Th3PbC (space group Pm-3m), wavelength: 450, thickness: 10; PBEsol, from the optical spectrum; ω$_p$,intra: 4.62 eV
Ti5Ru6Sb3 (space group R3m), wavelength: 633, thickness: 10; r2SCAN, from the optical spectrum; ω$_p$,intra: 1.03 eV
Mg$_3$Pd$_3$SnSb$_2$ (space group I$\bar{4}$m2); r2SCAN, from the optical spectrum; ω$_p$,intra: 5.82 eV
Pd$_2$Al (space group Pnma); r2SCAN, from the optical spectrum; ω$_p$,intra: 5.00 eV
YPd$_2$Al (space group Fm$\bar{3}$m), wavelength: 633, thickness: 10; PBEsol, from the optical spectrum; ω$_p$,intra: 5.69 eV
RhSn4 (space group P3121); r2SCAN, from the optical spectrum; ω$_p$,intra: 2.24 eV
SrPd$_2$Si$_2$ (space group I4/mmm), wavelength: 633, thickness: 10; PBE, from the optical spectrum; ω$_p$,intra: 5.21 eV
SrMgPd (space group P4/nmm), wavelength: 800, thickness: 10; PBEsol, from the optical spectrum; ω$_p$,intra: 3.85 eV